DFT results

| Formula | Symmetry | System | Method | Formation energy of a 5 nm nanoparticle (slabs relaxed with an MLIP only) [eV/atom] |
|---|---|---|---|---|
| tetragonal ScBaGe | I4/mmm | - | PBE, with faces that PET-OMat relaxed and DFT didn't | -0.476 |
| NpOSe | P4/nmm | face: (0 0 1) | r2SCAN, with faces that PET-OMat relaxed and DFT didn't | -2.668 |